First-principles data

- ordered Mg0.25Zn0.75Se (P-43m), Nb atom occupying a Zn lattice site (Nb_Zn), atomically ordered alloy: r2SCAN (remark: the spin is unsure) μ_Nb in the PAW sphere at defect charge state q = 0 1.96 μB